formula & space group & theory & main peak of electron energy loss by TDDFT [eV] \\
\hline
Be$_2$B$_2$C & R$\bar{3}$m, #166 & time-dependent LDA & 24.4 \\
boron thiophosphate (BPS$_4$) & I222, #23 & time-dependent LDA & 19.9 \\
Cs$_2$SiCl$_6$ & Fm$\bar{3}$m, #225 & time-dependent LDA & 22.7 \\
Os$_2$Tc & P6$_3$/mmc, #194 & time-dependent r2SCAN & 30.3 \\
CsCl-type AlIr & - & time-dependent LDA & 24.5 \\
ZnRaCl$_4$ & I4$_1$/a, #88 & time-dependent LDA & 22.3 \\
Be$_2$Ru & P$\bar{6}$2m, #189 & time-dependent LDA & 22.3 \\
RhV$_3$ & Pm$\bar{3}$n, #223 & time-dependent LDA & 23.8 \\
AlWC$_2$ & P$\bar{6}$m2, #187 & time-dependent r2SCAN & 24.6 \\
BePtOs$_2$ & P4mm, #99 & time-dependent r2SCAN & 30.2 \\
Os$_8$Ru$_2$B$_{13}$H & R3m, #160 & time-dependent r2SCAN & 28.9 \\
Sr$_2$Si$_5$N$_8$ & Pmn2$_1$, #31 & time-dependent r2SCAN & 26.2 \\